According to PBEsol, ZrVSb (space group I4/mmm, tetragonal) has a B0 of 138 GPa.